Computed values

1. nitrogen on the oxygen site near the interface of a-HfO2 on a-InGaZn4O7, 6.5 Å into the amorphous InGaZn4O7 from interface 2, at a site bonded to 1 Ga + 1 In + 2 Zn, Fermi level at the VBM of amorphous InGaZn4O7, against N2 molecules and O2 molecules: HISS (remark: one site in one model; includes a wider rearrangement of the stack; not converged with the cell's size; an unsure charge correction; not checked against measurements) E_form(q = +5) -7.69 eV, E_form(q = +4) -4.60 eV, E_form(q = +3) -2.27 eV
2. amorphous InGaZnO4 with 6.9 OH per nm², band of the O-H stretch of hydrogen-bonded OH bonded to Ga and In (one mode per cell) at the reacting site before the step O-MoO2Cl* + H2O → O-MoO2(OH)* + HCl (earlier: MoO2Cl2 binds at O-H and loses Cl as HCl), 1.2 nm² cell: DFT (PBEsol) (remark: such values missed their lab check in r2SCAN+rVV10; one small patch, and a learned potential made the glass) ω_harm 3109 cm-1
3. 3C-SiC, Sc substituting for Si, 3C polytype, charge 0, spin 1/2, about C3v symmetry, nucleus: Si with 4 C at 1.88 to 1.89 Å, 3.57 Å from the atom with the most spin, mean of 3 alike: DD-PBE0 on HSE06 geometries (remark: the isotropic part lacks core polarization) isotropic hyperfine constant a(²⁹Si) 0.82 MHz, anisotropic part b of the silicon-29 hyperfine interaction (where A∥ = a + 2b) -0.20 MHz
4. attack by H2PO4⁻(aq) on the SiON model cluster Si(NH2)(OH)2-OSiH3 with rupture of the Si–O bond, 1 M etchant, 3 more waters treated explicitly, associative channel: PBE0-D3(BJ)/SMD//B3LYP-D4 (remark: this method missed its lab check) reactant-complex free energy at 25 °C, referenced to the free reactants 2.4 kJ/mol, relative Gibbs energy of TS1 (Si-O bond forming and H transfer, 25 °C, separated reactants taken as zero) 23.7 kJ/mol, ΔG of the adduct intermediate with respect to the separate reactants at 25 °C -36.7 kJ/mol, G_rel of transition state 2 (H transfer and Si–O bond rupture, 25 °C, zero at the isolated reactants) 35.8 kJ/mol, ΔG of the product complex vs. separated reactants (25 °C) 17.9 kJ/mol
5. amorphous In-Ga oxide (In:Ga = 2:1), Ga atom (bonded to 5 O; 3.50 Å from the defect) at interstitial H (charge +1; as a hydroxyl; nearest metals In at 2.3 Å, In at 2.6 Å, In at 2.7 Å, In at 2.7 Å and Ga at 3.0 Å): DFT (r2SCAN) (remark: not checked against measurements; a learned potential made the glass; without the cell's charged background, about 0.2 eV higher per unit of positive charge; with the core hole its sign may differ) Ga 1s binding energy shift without final-state effects, relative to the Ga average in the defect-free film -0.05 eV, initial-state chemical shift of the Ga 1s XPS binding energy from the same atom's defect-free value -0.04 eV
6. interstitial-type H defect near the boundary of non-crystalline La2O3 on non-crystalline HfO2, 1.2 Å deep in the amorphous La2O3 measured from interface #1, number of bonds: 1 to O for charge +1 e, 3 to La for charge -1 e: HISS (remark: one site in one model; a metastable level in HSE06; includes a wider rearrangement of the stack; the H stays a proton, with its electrons on the stack's own atoms; not converged with the cell's size; the same calculation in HSE06 missed its lab check) trap energy ET − EV for the +1/0 transition, with respect to the a-La2O3 valence band 4.73 eV, trap energy ET − EV for the 0/-1 transition, with respect to the a-La2O3 valence band 2.37 eV
7. the reaction SiH2I2* → SiH2I* + I* on Si-terminated NbSi2(10-12) precovered with 7.8 CH3O per nm², 1.53 nm² cell: rev-vdW-DF2 (remark: this method missed its lab check on clean surfaces' barriers; the surface itself rearranges; it may split as it lands; the saddle has no imaginary mode on a rigid slab; the layer rearranges into a higher form than its reference, and a lower one may exist) forward barrier Ea,fwd, referenced to the adsorbed reactant 2.84 eV
8. gas-phase ligand exchange Cu(hfac)(cod) + BH3 → CuH(cod) + BH2OC(CF3)(CHC(CF3)(O)), cod: 1,5-cyclooctadiene, hfac: hexafluoroacetylacetonate: transition-state theory with Eckart tunneling on ωB97M-V//ωB97X-D3(BJ) (remark: not checked against measurements) log10 of the ratio of reaction rate to collision rate at 100 °C in the high-pressure limit -14.7, log10 of the ratio of reaction rate to collision rate at 200 °C in the high-pressure limit -12.5, log10 of the ratio of reaction rate to collision rate at 300 °C in the high-pressure limit -11.1, log10 of the ratio of reaction rate to collision rate at 400 °C in the high-pressure limit -10.1
9. gas-phase protolysis MnCp2 + CH3C(O)OH → Mn(CH3C(O)O)Cp + CpH: PBE0-D3(BJ)//ωB97X-D3(BJ) (remark: the same calculation in ωB97M-V missed its lab check on activation energies; a ground state's spin is unsure) activation enthalpy at 298 K (from separated reactants, sextet path) -17.4 kJ/mol
10. baddeleyite (ZrO2), Cl–F defect pair (Cl_{O}–F_{i}), charge -1, spin 1/2, on the O site with 3 Zr at a mean 2.09 Å, about C1 symmetry, nucleus: Zr with 6 O at 2.12 to 2.30 Å and 1 Cl at 2.48 Å, with the most spin: PBEsol on HSE06 geometries (remark: hardly checked against measurements for such a metal; the orbital term is left out, and may be large; the isotropic part lacks core polarization) ⁹¹Zr anisotropic hyperfine coupling constant b (A∥ = a + 2b) 9.14 MHz
11. Co diffusion along the Σ27 (115)[1-10] symmetric tilt grain boundary in fcc Cu: DFT (PBEsol) (remark: the same calculation in r2SCAN missed its lab check) energy of Co in the substitutional position above its ground-state configuration there 0.00 eV, substitutional cobalt–copper vacancy pair energy relative to the most stable cobalt state there 0.93 eV, energy penalty for Co as an interstitial or interstitialcy relative to its most stable state there 1.54 eV
12. structurally distorted (100)-oriented cubic TaN with a bare surface, surface Ta atom (bonded to 5 N, and to Si of the adsorbate; 0.6 Å below the adsorbate-free surface's top heavy atom) beside intact adsorbed Si2Cl6, surface concentration Γ = 0.65 nm⁻²: PBEsol ΔSCF on r2SCAN+rVV10 geometries (remark: its lab check passed, but had no case like this; the thin slab distorts; the surface is metastable, as it has a lower form; partly dissociated, with a bond stretched by over 18%; the slab is probably too thin, so it may be 0.4 eV off) EB(Ta 4f7/2) − EB(substrate Ta 4f7/2) -0.30 eV
13. Co [Fm-3m], in tension along [111], other stresses relaxed: DFT (PBEsol) (remark: past the first instability in PBEsol) strain energy at 27.5% tensile strain 519.8 meV per atom, strain energy at 30% tensile strain 582.3 meV per atom, strain energy at 32.5% tensile strain 643.8 meV per atom
14. amorphous InGaZnO_x (In/Ga/Zn molar ratio 2/1/3), O atom (bonded to 1 In, 1 Ga and 2 Zn; 3.03 Å from the defect) at an O vacancy with one H 3.7 Å away (charge +1; as H on metal; the missing O was bonded to 3 In and 2 Zn; the metals nearest to the vacant site are Zn at 2.2 Å, In at 2.2 Å, In at 2.3 Å, In at 2.5 Å and Zn at 2.5 Å): DFT (r2SCAN) (remark: not checked against measurements; a learned potential made the glass; without the cell's charged background, about 0.2 eV higher per unit of positive charge; with the core hole its sign may differ) O 1s binding energy shift without final-state effects, relative to the O average in the defect-free film -0.76 eV, initial-state chemical shift of the O 1s XPS binding energy from the same atom's defect-free value -0.07 eV
15. single O2 molecule in an interstitial position in amorphous 1:5 In-Ga oxide, adjacent to a void, where the charge 0 state is a triplet O2 molecule with no metal bound to either O: HISS (remark: a learned potential made the glass; not checked against measurements, and a related check on crystals missed; one site in one model) U_eff 0.77 eV
16. Al3Sc [Pm-3m], randomly placed Mg atoms on Al sites, 5.8 per 100 lattice sites, or 8% of the Al sites: DFT (PBEsol) ρ_calc 3.02 g/cm3, relative volume difference from the pristine crystal with the same number of sites (uncertain by 0.5 percentage points or more) 1.7 %
17. (10-10) surface of fluorinated wurtzite-type ZnO, 11.9 F atoms/nm², ligand transfer F* + Al(CH3)2(OCH3) → OCH3* + AlF(CH3)2, which hands OCH3 to a top Zn atom (originally bonded to 4 F and 1 O), cell area 1.34 nm²: r2SCAN+rVV10 (remark: not checked against measurements; other bonds change too; the surface is metastable, as it has a lower form) reaction energy at infinite separation of both reactants and products -0.64 eV, final-state energy before desorption, relative to the separated reactants -2.37 eV, energy to desorb the gaseous product 1.73 eV
18. amorphous InGaZnO_x (In/Ga/Zn molar ratio 1/3/6), 7 In atoms, defect-free, melt-quenched sample 7: DFT (r2SCAN) (remark: such values missed their lab check, which had only other elements; a learned potential made the glass) avg. ¹¹⁵In QCC magnitude (C_Q, all sites) 181 MHz, mean absolute value of C_Q (e²qQ/h) for ¹¹⁵In in the 4 InO5 polyhedra 156 MHz
19. CH3OH* → CH2OH* + H* on EtCp-precovered Ir(211) (1.6 EtCp/nm²), A = 1.82 nm²: harmonic transition-state theory on rev-vdW-DF2 (remark: this method missed its lab check on clean surfaces' barriers; the barrier may be too high, as the path starts above the reactants' lowest state) log10 k_fwd (s⁻¹) at 200 °C 8.7, log10 k_fwd (s⁻¹) at 300 °C 9.4, log10 k_fwd (s⁻¹) at 400 °C 9.9, log10 of the backward rate constant in site⁻¹ s⁻¹ at 300 °C and unit coverages 2.9
20. ZrAl3 [I4/mmm, No. 139], self-supporting film (orientation (001), thickness 5.38 nm), D0_23, 37 layers, both faces aluminum-terminated, cutting plane 2.14 Å above the next aluminum/zirconium layer: DFT (r2SCAN) (remark: not checked against measurements) per-atom excess energy E_exc vs. bulk (0 K, extra atoms vs. Al metal) 0.056 eV/atom, excess energy per unit nominal surface area at 0 K with metallic aluminum as the reference for surplus atoms 1.42 J/m²
21. rhombohedral perovskite AlLaO3, Co substituting for Al, charge 0, atom: O with 1 Al at 1.92 Å, 1 Co at 1.92 Å and 4 La at 2.48 to 2.87 Å, 1.9 Å from the defect: r2SCAN ΔSCF (remark: such values missed their lab check) O 1s XPS chemical shift relative to the defect-free host -0.04 eV, initial-state component of the oxygen 1s XPS chemical shift, referenced to the defect-free host 0.33 eV, final-state contribution to the O 1s core-level shift relative to the perfect crystal -0.37 eV
22. Ge monovacancy in the vicinity of the Si0.75Ge0.25(110)/SiO2 interface with Si0.75Ge0.25 epitaxially strained to Si, 4.6 Å deep in Si0.75Ge0.25, measured from interface 2, 4-fold coordinated by Si: HISS (remark: one site in one model; a metastable level in HSE06; the defect moves or rebonds away from this site; a nearby site is lower; a lower state of another sort isn't counted; the same calculation in HSE06 missed its lab check) trap energy ET − EV for the +1/0 transition, with respect to the Si0.75Ge0.25 valence band 0.88 eV
23. α-phase Ga2O3 (R-3c) where Ti occupies 1.56% of the Ga sites, dopant density 6.5 × 10²⁰ cm⁻³, periodic array of neutral dopants, undoped r2SCAN lattice, site symmetry 1, no SOC: TASK on r2SCAN geometries (remark: not checked against measurements; another form is close in energy, and other methods may prefer it) average energy above EV of the second-lowest minority-spin Ti d-derived level in the CB 7.05 eV, lowest energy of the second-lowest minority-spin Ti-d-like band in the conduction band above the valence band maximum 7.04 eV, upper edge of the second-lowest spin-minority Ti d level lying in the CB, above E_VBM 7.06 eV, occupancy of the second-lowest spin-minority Ti d band inside the conduction band 0.0 %, Ti weight of the second-lowest minority-spin Ti d state in the conduction band 79 %
24. parallel bilayer of GaSe-type AlSe on ZrS2 with its upper layer shifted 5/12 of the cell's long diagonal from AbC CaaC stacking, sites lettered bottom to top, anions in capitals, strained to a common lattice, AbC AbbA at 1/3: r2SCAN+rVV10 (remark: not checked against measurements) energy relative to AbC AbbA stacking 9.12 meV per unit cell, spacing of the atomic planes bounding the van der Waals gap 3.230 angstrom, potential step (top vacuum minus bottom vacuum) 101.7 mV
25. NH3 adsorbed on Ru(0001) with a precoverage of 5.9 C2H5 nm⁻², A = 1.02 nm²: rev-vdW-DF2 net Bader charge of the adsorbate 0.12 e, work function change upon adsorption, ΔΦ -0.35 eV, highest-frequency harmonic mode of the adsorbate 3445 cm-1
26. Mo [Im-3m, No. 229], pair of substitutional nickel (replacing molybdenum) and interstitial carbon atoms, 108-site cell, d_pair = 3.59 Å, 2 host neighbors in common, CN(C–Mo) = 6: PBEsol on rescaled r2SCAN geometries (remark: not checked against measurements; the interaction reaches far, so further shells and periodic images may matter) Eb (positive if bound) 0.138 eV
27. Al7BN8 [Cm], Cd on Al's site, an ordered alloy, on the 4b site with 4 N neighbours at a mean 1.90 Å, with the pure elements as reservoirs: rev-vdW-DF2 with HSE06 band edges (remark: not checked against measurements) defect formation energy E^f for a mid-gap Fermi level 4.70 eV, equilibrium charge state for a mid-gap Fermi level -1 e
28. Al3Ni2 [P-3m1, No. 164], Cr substituting for Ni: DFT (r2SCAN) (remark: not checked against measurements) dissolution energy of Cr with elemental bulk Cr and Ni as reference states 2.34 eV
29. (100)-oriented Si0.5Ge0.5 with a bare surface (tilted dimers, p(2×2) superstructure), C atom (bonded to H and 2 C; one of 5 alike) of intact adsorbed aniline, surface concentration Γ = 0.82 nm⁻²: PBEsol ΔSCF on r2SCAN+rVV10 geometries (remark: one random arrangement of the alloy; less sure, as electrons probably drifted into a level that the hole pulls down) BE(C 1s) relative to E_vac of the surface prior to adsorption (single-line experimental calibration) 290.08 eV
30. O diffusion along the coincidence interface of Rh(111) with N-terminated wurtzite AlN(000-1), 4:3 lattice match, 30° rotation, strains of -0.1% and -0.1% in AlN: DFT (r2SCAN) (remark: this method missed its lab check; an idealized interface; metastable, as the host can rebuild around the defect) ΔE for moving the solute from its most stable bulk Rh site to the segregation site (negative = downhill) -1.32 eV
31. AlIr [Pm-3m, No. 221], vacancy-assisted Bi migration, substituting for Ir, as a complex with a vacant Ir site: DFT (r2SCAN) bismuth Bader net charge in the minimum-energy state -0.31 e, local magnetic moment on Bi in the most stable configuration 0 μ_B, defect-induced volume change upon relaxation, lowest-energy state 9.7 Å3, shortest Bi–Al interatomic distance in the most stable configuration 2.70 angstrom, shortest Bi–Ir interatomic distance in the most stable configuration 2.90 angstrom
32. hydroxylated (101) face of α-cristobalite SiO2 with 4.9 OH nm⁻² present as single silanols, band of the Si-O stretch of OH bonded to Hf and Si (one mode per cell) at the reacting site after the step Hf-O-H* + SiH3(NiPr2) → Hf-O-SiH3* + HNiPr2 (earlier: HfCl4 binds at O-H and loses Cl as HCl, then H2O replaces the grafted group's Cl with OH, releasing HCl (three times)), simulation cell of 1.6 nm²: DFT (PBEsol) (remark: the product may have lower forms) average length of the bonds undergoing the stretching vibration 1.679 angstrom